- Al in I4/mmm, Mg substituting for Al, 1 in 36: rev-vdW-DF2 (remark: doubtful: it includes the strain energy of another functional's geometry) ΔE_sub 0.16 eV
- Fe₆GaV in P4/mmm, No. 123, Cd-on-Ga substitution (Cd_Ga), 1 in 4: r²SCAN (remark: doubtful) ΔE_sub 1.66 eV
- AgIn₃P₂Te₂ in P4̄m2, No. 115, Ge-on-In substitution (Ge_In) (next to 2 P and 2 Te), 1 in 12: HSE06 (remark: doubtful: it includes the strain energy of another functional's geometry) ΔE_sub 1.59 eV
- InSb-I, Au-on-In substitution (Au_In), 1 in 16: BLYP (remark: doubtful: it includes the strain energy of another functional's geometry) ΔE_sub 0.91 eV
- SrWO4 in C2/c, Si substituting for W, 1 in 4: r²SCAN (remark: doubtful) ΔE_sub 3.59 eV
- Al₆Fe in Cmcm, No. 63, As-on-Al substitution (As_Al) (site 3 of 3), 1 in 24: r²SCAN ΔE_sub 1.18 eV
- As₇Ga₈P in I4̄2m, No. 121, Pb-on-Ga substitution (Pb_Ga) (next to 3 As and 1 P), 1 in 16: SCAN+rVV10 (remark: doubtful: it includes the strain energy of another functional's geometry) ΔE_sub 1.89 eV
- MoP in P3m1, No. 156, F-on-P substitution (F_P), 1 in 18: PET-MAD-S 1.6 (machine-learned potential) ΔE_sub 0.71 eV
- Te₂V in P3̄m1, No. 164, Mn-on-vanadium substitution (Mn_V), 1 in 9: rVV10 ΔE_sub -0.07 eV
- delafossite CuLaO₂, Nb-on-La substitution (Nb_La), 1 in 8: r2SCAN+D3(BJ) (remark: doubtful: it includes the strain energy of another functional's geometry) ΔE_sub 4.85 eV
- AgGaTe₂ in P4̄m2, No. 115, Pb-on-Ag substitution (Pb_Ag), 1 in 8: r2SCAN+SOC (remark: doubtful: it includes the strain energy of another functional's geometry) ΔE_sub 1.00 eV
- ilmenite-type LiNbO₃, Fe-on-Li substitution (Fe_Li), 1 in 8: HSE06 (remark: doubtful: it includes the strain energy of another functional's geometry) ΔE_sub 3.11 eV
- AlBiS₂ in C2/m, No. 12, Pb-on-Al substitution (Pb_Al), 1 in 8: LDA (remark: doubtful) ΔE_sub 3.35 eV
- Se₈V₉ in P1, No. 1, Bi-on-Se substitution (Bi_Se) (site 2 of 8), 1 in 16: r²SCAN ΔE_sub 2.43 eV
- CdSe₂Zn in I4̄2d, No. 122, S-on-Se substitution (S_Se), 1 in 16: HSE06 (remark: doubtful: it includes the strain energy of another functional's geometry) ΔE_sub -0.07 eV
- C₆Hf₄NbTi in P3m1, No. 156, P-on-C substitution (P_C) (site 1 of 6), 1 in 24: HSE06 (remark: doubtful: it includes the strain energy of another functional's geometry) ΔE_sub 0.81 eV